MnPtPdNi5 [Pmmm, orthorhombic]
functional: SevenNet-0 (machine-learned potential)
Voigt–Reuss–Hill shear modulus: 58.48 GPa
E_VRH: 157.7 GPa
Poisson's ratio (Hill): 0.348
speed of sound (longitudinal, polycrystalline): 4.792 km/s
polycrystalline shear wave velocity: 2.311 km/s
Debye temperature derived from elastic moduli: 334.9 K